DFT results

crystal; theory; remark; substitutional Bi energy relative to the most stable Bi site there [eV]; energy of the Bi–vacancy complex on Cu sites above the most stable Bi configuration there [eV]; excess energy of interstitial or interstitialcy Bi over the most favorable Bi state there [eV]
intergranular diffusion of Bi along the Σ5 (210)[001] symmetrical tilt boundary in fcc Cu; DFT (PBEsol); the same calculation in r2SCAN missed its lab check; 0.54; 0.00; 0.68